Computed values

Tm$_5$S$_7$ (space group C2/m), (001) slab by DFT (r2SCAN) (remark: on the first side of (001), N next to Tm, H to S) → activation barrier E$_a$ for NH$_3$(ads) dissociation calculated with the r2SCAN functional 1.66 eV, r2SCAN activation energy for NH$_3$ dissociation from the gas phase 0.33 eV, r2SCAN dissociative adsorption energy of NH$_3$ (adjacent fragments) -0.19 eV, transition-state energy E$_{TS}$ for dissociative adsorption of NH$_3$ (r²SCAN) 0.332 eV